Calculated properties

According to PBE+D3(BJ), an indium-on-germanium substitution in KAgGeF$_6$ in F$\bar{4}$3m (1/4 substitution) (remark: doubtful: it includes the strain energy of another functional's geometry) has an energy of substitution of 1.1 eV.